Computed values

We ran r²SCAN on orthorhombic Pd3Sn2Sb (Cmcm, orthorhombic) and found that its magnetic moment per atom is 0.0 μB per atom.

When Cd2CP2O6Cl2·5H2O (P-1) is calculated with r²SCAN+rVV10, the G-modulus is 15 GPa and the Young modulus is 38 GPa.

We ran r²SCAN on K3NaRu2O8 (C2/c) and found that its G-modulus is 17 GPa and its Young modulus is 44 GPa.

When orthorhombic C4H7AsO2S2 (Fdd2, orthorhombic) is calculated with HSE06, the theoretical minimum direct band gap is 4.38 eV and the bandgap calculated with spin–orbit coupling (SOC) is 4.35 eV.

We ran r²SCAN on Ag2HgSiSe4 (I-42m) and found that its density ρ is 6.10 g cm⁻³, its decomposition energy (negative if stable) is 16 meV atom⁻¹ and its crystal binding energy relative to isolated atoms is 2.94 eV atom⁻¹.

When triclinic La4Ce7O20 (P-1, triclinic) is calculated with HSE06, the theoretical minimum direct band gap is 3.62 eV and the bandgap calculated with spin–orbit coupling (SOC) is 3.48 eV.

We ran r²SCAN on the (110) surface of ScNb2O6 (P42/mnm) and found that its surface energy is 0.7 J/m².

When inverse trirutile Cr2WO6 (P42/mnm) is calculated with r²SCAN+U+rVV10 (remark: without LO-TO splitting), the maximum zone-center phonon frequency (no LO-TO splitting) is 867 cm-1.

We ran a photodiode's simulation (drift-diffusion, with HSE06's gap and carriers and r²SCAN's spectrum) on spinel HgIn2S4 (wavelength: 355, thickness: 2000, diameter: 50, bias: 3, gap: HSE06, bands: hse06) and found that its photodiode 3 dB bandwidth is 9.45 GHz, its photodiode quantum efficiency (QE) at 355 nm is 100 %, its efficiency-bandwidth product is 9.45 GHz and its saturation current density J_sat is 598.8 A/cm².

When orthorhombic Sc3Mg13 (Amm2, orthorhombic) is calculated with r²SCAN, the density ρ is 2.06 g cm⁻³, the decomposition energy (negative if stable) is 10 meV atom⁻¹, the crystal binding energy relative to isolated atoms is 2.16 eV atom⁻¹ and the N(EF) is 0.68 per eV per atom.

We ran r²SCAN+rVV10 on orthorhombic BaSnS3 (Pnma, orthorhombic) and found that its magnetic moment per atom is 0.0 μB per atom.

We ran r²SCAN on monoclinic HfSnO4 (P2/c, monoclinic) and found that its high-frequency dielectric constant is 4.23, its lowest optic-mode frequency ω_opt,min is 117 cm-1 and its maximum zone-center phonon frequency with LO-TO splitting is 761 cm-1.

We ran r²SCAN on orthorhombic MgZr2O5 (Cmcm, orthorhombic) and found that its high-frequency dielectric constant ε∞ (r2SCAN) is 3.72.

We ran r²SCAN+rVV10 on monoclinic Ni3Sb2Te2 (Cm, monoclinic) and found that its ΔHf is -0.2 eV atom⁻¹.

When tetragonal BaNi2P2 (I4/mmm, tetragonal) is calculated with r²SCAN with the coupling to phonons, the linear specific heat coefficient γel (r2SCAN, incl. any SOC correction) is 12.74 mJ/(mol K²).

When monoclinic TeSe5 (C2, monoclinic) is calculated with HSE06, the theoretical band-gap energy is 1.0 eV.

We ran Boltzmann equation in r²SCAN+U on monoclinic Ca2CrNbO6 (P2_1/c, monoclinic) (remark: without scattering by spins) and found that its lattice thermal conductivity anisotropy κ_max/κ_min at 600 K (r2SCAN+U, BTE) is 1.18, its lattice thermal conductivity along the least conductive direction at 600 K (BTE, r2SCAN+U) is 3.55 W/m-K and its κl,avg at T = 600 K from r²SCAN+U is 3.82 W/m-K.

We ran r²SCAN on cubic Mg2Si (Fm-3m, cubic) and found that its density ρ is 2.00 g cm⁻³, its decomposition energy (negative if stable) is -85 meV atom⁻¹ and its crystal binding energy relative to isolated atoms is 2.90 eV atom⁻¹. In the lab, it shows a density of 1.94 g/cm³ (300 K).

When laurionite (Pb(OH)Cl) is calculated with r²SCAN, the magnetic moment per atom is 0.0 μB per atom.

When monoclinic Sr2Ag (C2/m, monoclinic) is calculated with r²SCAN, the B0 is 19 GPa.

When monoclinic Li4VO4F (Cc, monoclinic) is calculated with HSE06 (remark: or more), the HSE06 electron effective mass along the heaviest direction is 50 m_e.

We ran r²SCAN+rVV10 on orthorhombic BaSbF5 (Pbcm, orthorhombic) and found that its G-modulus is 19 GPa and its Young modulus is 48 GPa.

When tetragonal PrSbTe (P4/nmm, tetragonal) is calculated with r²SCAN, for the best-conducting or the mean polarisation (remark: above a zero of ε1 at 1.97 eV that is too damped to count), the energy of the first plasmon for the polarisation of highest conductivity or averaged over polarisations is 15.13 eV.

We ran full matrix elements in PBEsol, on HSE06's bands on orthorhombic Sr2SnSe2S2 (Ama2, orthorhombic) and found that its full-matrix-element electron mobility is 58 cm²/Vs and its hole mobility μh (full matrix elements) is 7 cm²/Vs.